Compound  Case  Theory  Remark  Highest harmonic wavenumber of H [cm-1]  Bader charge of H [e]
interstitial H in amorphous InGaZnO4 of low density (5.53 g/cm³)  charge -1, with H bonded to Ga at 1.67 Å, Ga at 1.97 Å, and 2.48 Å from the nearest O  DFT-r2SCAN  a learned potential made the glass; this method's wavenumbers just missed their lab check  1540  -0.48
H_i in a-In-Ga-Zn-O (In:Ga:Zn = 4:1:1)  H bound to a pair of In atoms at distances of 1.85 and 2.09 Å, q = -1, no O closer to H than the one at 2.79 Å  DFT-r2SCAN  a learned potential made the glass; this method's wavenumbers just missed their lab check  1468  -0.48
H at an interstitial site in amorphous In-Zn oxide (In:Zn = 1:3 at. ratio)  H bound to a pair of Zn atoms at distances of 1.61 and 1.86 Å, q = -1, no O closer to H than the one at 2.61 Å  DFT-r2SCAN  a learned potential made the glass; this method's wavenumbers just missed their lab check  1571  -0.43
an O vacancy holding one H in amorphous In-Ga-Zn oxide (In:Ga:Zn = 2:1:1)  charge +1, with H bonded to Ga at 1.62 Å, In at 2.02 Å, and 2.56 Å from the nearest O  DFT-r2SCAN  a learned potential made the glass; this method's wavenumbers just missed their lab check  1650  -0.43
H_i in a-In-Ga-Zn-O (In:Ga:Zn = 10:1:1)  total charge -1, H lying 2.43 Å from the closest O and forming bonds of 1.89, 1.95 and 2.44 Å to In  DFT-r2SCAN  a learned potential made the glass; this method's wavenumbers just missed their lab check  1556  -0.48
H at an interstitial site in amorphous Ga-Zn oxide (Ga:Zn = 2:1 at. ratio)  defect charge -1, Ga–H bond of 1.55 Å, H to nearest O 2.80 Å  DFT-r2SCAN  a learned potential made the glass; this method's wavenumbers just missed their lab check  1960  -0.37
one H substituting for O in amorphous In-Ga-Zn oxide (In:Ga:Zn = 1:2:1)  H bound to a pair of Ga atoms at distances of 1.65 and 1.80 Å, q = -1, no O closer to H than the one at 2.61 Å  DFT-r2SCAN  a learned potential made the glass; this method's wavenumbers just missed their lab check  1639  -0.46
H_i in a-In-Ga-Zn-O (In:Ga:Zn = 5:1:6)  q = -1, H–In = 1.84 Å, H–Zn = 2.21 Å, nearest O at 2.63 Å from H  DFT-r2SCAN  a learned potential made the glass; this method's wavenumbers just missed their lab check  1358  -0.41